compound  system  theory  remark  coordination number of O
additional O atom in a-Ti35Si22N43  mean over cells, at the most stable site  DFT (r2SCAN)  a most stable site has a host atom moved to another place, and a lower one may have been missed; a learned potential made the glass  3.3